According to LAK, cubic AlCr (space group Pm3̄m) (remark: not the ground state) has a volume of 14 Å³ per atom. At the PET-OMAD-S (machine-learned potential) level, YZnPb2 (space group P4/nmm) shows an elastic constant C44 of 26.42 GPa, a Poisson's ratio (Hill average) of 0.297, a longitudinal speed of sound in a polycrystal of 3.011 km/s, a transverse speed of sound in a polycrystal of 1.618 km/s and an elastic Debye temperature of 186.0 K. According to DFT-LDA, cubic Ni₇V (space group Fm3̄m) (ε_biax = +3% in the (001) plane) (remark: doubtful) has an energy relative to the unstrained cell of 14.14 meV/atom and a mean in-plane stress, positive in tension of 6.817 GPa. According to HSE06 hybrid DFT, orthorhombic CV (space group Cmcm) has a calculated band gap of 0.0 eV. When CV (NaCl type, Fm-3m) is measured, the band gap is 0 eV (a metal, no gap).